Computed values

At the DFT (LDA) level, FeIr4 [C2/m] (-3% biaxial strain in the (001) plane) shows a DOS within ~0.4 eV of E_F of 0.989 states/eV per atom and a largest single-site spin moment (m_max) of 1.859 μB.